DFT-HSE06 run on SrCu2GeS4 (P3221), neutral S interstitial, 24-atom cell, from the pure elements (remark: doubtful: it includes the strain energy of another functional's geometry) finished: formation energy = 1.88 eV
DFT-r2SCAN run on Ge4Si7C (R3), neutral Si vacancy (V_Si) (site 5 of 5), 24-atom cell, from the pure elements finished: formation energy = 1.92 eV
DFT-PBEsol run on Ga2MnWO8 (Cmmm), neutral O interstitial, 24-atom cell, from the pure elements finished: formation energy = 1.93 eV
DFT-HSE06 run on Si4CGe3 (Pmm2), neutral Si vacancy (V_Si) (next to 4 Ge), 32-atom cell, from the pure elements (remark: doubtful: it includes the strain energy of another functional's geometry) finished: formation energy = 2.33 eV
DFT-PBEsol run on Sb2SeTe2, neutral Te-on-Se antisite defect (Te_Se) in a sheet, 20-atom cell, from the pure elements finished: formation energy = 0.19 eV
DFT-PBEsol run on MgLaCu (P-62m), neutral Cu vacancy (9-fold site), 27-atom cell, from the pure elements finished: formation energy = 0.70 eV
DFT-HSE06 run on Mo10Si5P (C2), neutral Si vacancy (V_Si) (next to 10 Mo), 32-atom cell, from the pure elements (remark: doubtful: it includes the strain energy of another functional's geometry) finished: formation energy = 3.16 eV
AM05 run on SnGe3Si (Cm), neutral Ge-on-Si antisite (site 2 of 2), 30-atom cell, from the pure elements (remark: doubtful: it includes the strain energy of another functional's geometry) finished: formation energy = -0.13 eV
MS1 run on MnFeSi (P3m1), neutral Si-on-Fe antisite (next to 2 Mn and 6 Si), 36-atom cell, from the pure elements (remark: not the ground state; doubtful: it includes the strain energy of another functional's geometry) finished: formation energy = 2.52 eV
MACE-MPA-0 (machine-learned potential) run on Pb5SnS5Te (Cm), neutral Pb interstitial (Pb_i), 36-atom cell, from the pure elements (remark: doubtful: it includes the strain energy of another functional's geometry) finished: formation energy = 1.19 eV
PET-MAD-S 1.6 (machine-learned potential) run on ScTiCu4Al2 (Fddd), neutral Sc-on-Al antisite defect (Sc_Al), 32-atom cell, from the pure elements finished: formation energy = 1.44 eV
DFT-HSE06 run on USbTe (P4/nmm), neutral Sb-on-Te antisite defect (Sb_Te), 24-atom cell, from the pure elements (remark: doubtful: it includes the strain energy of another functional's geometry) finished: formation energy = 1.25 eV
DFT-r2SCAN run on Ta2MoCo8Ni (P3m1), neutral Ta vacancy (V_Ta) (next to 10 Co, 3 Ni and 3 Ta), 36-atom cell, from the pure elements finished: formation energy = 2.88 eV
MACE-MPA-0 (machine-learned potential) run on KNa2PO3S (Cm), neutral K vacancy, 32-atom cell, from the pure elements finished: formation energy = 2.32 eV
DFT (LDA) run on Zn6SeTe5 (Cm), neutral Te vacancy (V_Te) (site 5 of 5), 36-atom cell, from the pure elements (remark: doubtful: it includes the strain energy of another functional's geometry) finished: formation energy = 3.42 eV
DFT-HSE06 run on GdPd2O4 (I4_1/a), neutral B interstitial (B_i), 28-atom cell, from the pure elements (remark: doubtful: it includes the strain energy of another functional's geometry) finished: formation energy = -3.40 eV